Simulation summary

r2SCAN run on gallium arsenide [F-43m, No. 216], Fe_Ga substitutional defect in the Ga core of a pure-edge Lomer dislocation, Burgers vector 1/2⟨110⟩, line along ⟨110⟩, glide plane (001), core structure: 5/7 ring, one defect per 16.0 Å of line (remark: this method missed its lab check in Si; may be much too strong, as the cell's other dislocations add to the shear; the crystal between the cell's cores is strongly sheared) finished: binding energy to the dislocation (positive if they attract, charge 0) = 0.19 eV
HSE06 on r²SCAN geometries run on germanium [Fd-3m, No. 227], tellurium on the germanium site at the undissociated screw dislocation, Burgers vector 1/2⟨110⟩, line along ⟨110⟩, core structure: glide set, reconstructed with a double period, one defect per 16.1 Å of line (remark: the same calculation in r2SCAN missed its lab check in Si; the clean core has a lower form, which was corrected for; an electronic state is unsure) finished: binding energy to the dislocation (positive if they attract, Fermi level 0.17 eV above the valence band) = 0.68 eV, binding energy to the dislocation (positive if they attract, Fermi level 0.42 eV above the valence band) = 1.14 eV
HSE06 on r²SCAN geometries run on silicon carbide [P63mc, No. 186], Ta_Si at a 30° Si-core Shockley partial on the (0001) basal plane, 4H polytype, Burgers vector 1/3⟨1-100⟩, line along ⟨11-20⟩, glide plane (0001), core structure: glide set, with its core atoms paired along the line, one defect per 12.3 Å of line (remark: the same calculation in r2SCAN missed its lab check in Si) finished: binding energy to the dislocation (positive if they attract, charge +1) = 0.75 eV, binding energy to the dislocation (positive if they attract, charge 0) = 1.15 eV
HSE06 on r²SCAN geometries run on Si [Fd-3m], interstitial Pt at the 30° Shockley partial, Burgers vector 1/6⟨112⟩, line along ⟨110⟩, glide plane (111), core structure: glide set, with its core atoms paired along the line, one defect per 15.4 Å of line (remark: the same calculation in r2SCAN missed its lab check) finished: binding energy to the dislocation (positive if they attract, Fermi level 0.16 eV above the valence band) = 1.22 eV, binding energy to the dislocation (positive if they attract, Fermi level 1.11 eV above the valence band) = 1.22 eV